Computed values

RPBE on rescaled r2SCAN geometries run on Ti2AlN in P63/mmc, O trapped at a vacancy of N, O next to 6 Ti (remark: not checked against measurements) finished: vacancy trapping energy of interstitial oxygen neglecting zero-point energy (positive when trapping is favorable) = 2.24 eV, energy released when the vacancy captures an interstitial O atom (positive if exothermic, with r²SCAN zero-point correction) = 2.24 eV
HSE06 run on theta-alumina, Ga_Al-Hf_Al, charge 0, spin 1/2, on the Al site with 4 O at a mean 1.77 Å and the Al site with 6 O at a mean 1.93 Å, about C1 symmetry, nucleus: Al with 6 O at 1.80 to 2.01 Å, 4.42 Å from the atom with the most spin (remark: this charge is never the stable one) finished: e²qQ/h of ²⁷Al = -6.95 MHz, EFG asymmetry parameter η = 0.62, net spin within the atom's Voronoi cell = 0.008 electrons, local s-channel spin population (PAW-sphere projection) = 0.004 electrons, p contribution to the site's PAW-sphere spin magnetisation = 0.003 electrons, integrated d spin density inside the atomic PAW sphere = 0.001 electrons